Calculated properties

crystal, symmetry, case, method, result
BaP₃, C2/m, at 300 K, r2SCAN, median speed (heat carriers along the worst direction) 1.8 km/s; median lifetime (heat carriers along the worst direction) 19 ps
MnF4, P21/c, at 300 K, r2SCAN+U+rVV10, median speed (heat carriers along the best direction) 1.9 km/s; median lifetime (heat carriers along the best direction) 5.8 ps